{"formula": "amorphous B21.2Y13.5Al7.6O46.2N11.5", "xc": "r2SCAN+rVV10", "remark": "a learned potential made the glass", "electronic dielectric constant": 3.27, "static dielectric constant": 10.3}